DFT-HSE06 predicts that orthorhombic MgCrF₅ (No. 19) has a calculated smallest direct gap of 5.35 eV.